When TiNbAlC (P-3m1) (+3.6% uniaxial strain along [0001]) is calculated with DFT-PBEsol, the computed energy gap is 0.00 eV.

When monoclinic hafnium molybdenum nitride HfMoN$_2$ (C2/m, #12) is calculated with DFT-r2SCAN, the computed energy gap is 0.00 eV.